Calculated properties

A (001) film of Pt4NiCu4 (about 7 Å thick (on the ordered crystal's own axes), with Ag for the outermost Cu) was studied in HSE06, where its vacuum work function equals 4.84 eV.
the Sc4C2SbTe(11-20) surface (#187) (3.4 Å film) was studied in PBEsol, where its vacuum work function equals 3.06 eV.
Within r2SCAN+SOC, the Hf6In2N(0001) surface (#164) (15.3 Å film) is found to have a vacuum work function of 4.28 eV.
The (11-20) surface of FeCo4Ni (P3m1) (4.9 Å film) was studied in r²SCAN, where its vacuum work function equals 4.38 eV.